Computed values

| formula | space group | method | result |
|---|---|---|---|
| La3Ni4InGa | Cm, No. 8 | PBEsol | mean bond length at the Ga site for 5-fold coordination 2.468 Å; mean bond length at the In site for 5-fold coordination 2.637 Å |
| Y2Cu3AlGa | Cm, No. 8 | r2SCAN | mean bond length at the Ga site for 5-fold coordination 2.603 Å; mean bond length at the Al site for 5-fold coordination 2.585 Å |